## HgAg₂GeTeSe₃ (Cm)
r²SCANh results
theoretical minimum vertical gap between the valence and conduction bands: 0.41 eV
density: 6.39 g/cm^3
signed distance to the hull of all other phases (positive above): 25 meV atom⁻¹

## TbSBr (P2₁/c)
r²SCAN+rVV10 results
lattice contribution to the thermal conductivity at 300 K, maximized over direction (Boltzmann equation, r2SCAN functional): 2.73 W m-1 K-1

## YMoN2 (P-1)
HSE06 hybrid DFT results
theoretical minimum vertical gap between the valence and conduction bands: 1.03 eV
theoretical E_g^SOC: 0.95 eV

## SnZnSbP (Cc)
HSE06 hybrid DFT results
theoretical minimum vertical gap between the valence and conduction bands: 0.86 eV

## Hf₃Sc (Cmcm), (112)-oriented surface
r2SCAN meta-GGA results
surface energy: 1.99 J/m²

## naldrettite (Pd₂Sb)
r2SCAN meta-GGA results
shear modulus G: 42 GPa
E: 114 GPa

## SrPd (Cmcm)
r2SCAN meta-GGA results
shear modulus G: 21 GPa
E: 54 GPa

## AlV₂B₆ (P6/mmm)
r2SCAN meta-GGA results
shear modulus G: 192 GPa
E: 458 GPa

## GaSc₃C (Pm3̄m)
r²SCAN+rVV10 results
E_form: -0.80 eV per atom

## Ga₂SrS₄ (Cccm)
r²SCAN+rVV10 results
compression modulus: 42 GPa

## Bi₄SnIn₄ (I4/m)
r²SCAN+rVV10 results
mean atomic volume: 28.7 Å³/atom

## fluorapatite (Ca₅P₃O₁₂F)
r2SCAN meta-GGA results
compression modulus: 95 GPa
experimental value: bulk modulus 94 GPa (fluorapatite, mineral, ultrasonic)

## ZrZnN₂ (Pna2₁)
HSE06 hybrid DFT results
theoretical minimum vertical gap between the valence and conduction bands: 4.04 eV
theoretical E_g^SOC: 3.74 eV

## Ag2CuFeO4 (C2/m)
r²SCAN+U results
net magnetization: 0.07 Bohr magnetons per atom

## SrGaSn (P63/mmc)
rev-vdW-DF2 results
density: 5.41 g/cm^3
signed distance to the hull of all other phases (positive above): -21 meV atom⁻¹
D(E_F): 0.15 per eV per atom

## kesterite ZnCu₂SiTe₄
HSE06 with independent particles results
ion-clamped IPA dielectric constant computed on HSE06 bands: 8.76
optical absorption coefficient at 248 nm (HSE06 bands): 95.46 per μm

## LuBa₂O₄ (I4/mmm)
r2SCAN meta-GGA results
compression modulus: 97 GPa

## Y2NiGe6 (Amm2)
r2SCAN meta-GGA results
principal plasma energy ratio ħω_p,mid/ħω_p,max: 0.90
solar absorptance α_s (flat surface): 40 %
luminous transmittance in daylight (10 nm film): 22 %
plasmonic figure of merit −ε′/ε″ at 633 nm: 0.03
reflectance at 633 nm: 59 %
polarised reflectance contrast ΔR at 633 nm: 17 points

## spinel CoFe2O4 (Fd-3m)
r²SCAN+U results
maximum local magnetic moment: 4.00 Bohr magnetons
saturation magnetization: 1.08 T
energetic preference for ferromagnetism over the lowest-lying alternative ordering: -93 meV per magnetic atom
experimental value: saturation magnetisation 0.534 T (spinel, 298 K)

## VO2 (C2)
r²SCAN+U results
shear modulus G: 62 GPa
E: 165 GPa

## As2Se2S (C2/m)
strained cells' levels (r²SCAN, without spin-orbit coupling) results
electron deformation potential: 4.3 eV

## Zn₅Cu₂Ru (I4/mmm)
r2SCAN meta-GGA results
shear modulus G: 54 GPa
E: 145 GPa

## rocksalt NiO, temperature: 300, grain: 50, mass of: O, mass: 58.7
Boltzmann equation in r²SCAN+U, with O's mass set to 58.7 results
remark: without scattering by spins
κ_ph along b (300 K, Peierls–Boltzmann equation, r²SCAN+U, mass substitution on one element): 45.29 W m-1 K-1
κ_L along c at 300 K (r2SCAN+U BTE, modified mass for one element): 45.29 W m-1 K-1
r2SCAN+U mean phonon thermal conductivity κ_ph from the Boltzmann transport equation for 50 nm grains at 300 K with the mass of one atomic species altered: 25.29 W m-1 K-1

## BeCd₃S₄ (Pmn2₁)
HSE06 hybrid DFT results
theoretical minimum vertical gap between the valence and conduction bands: 2.75 eV
theoretical E_g^SOC: 2.74 eV
density: 4.46 g/cm^3
signed distance to the hull of all other phases (positive above): 29 meV atom⁻¹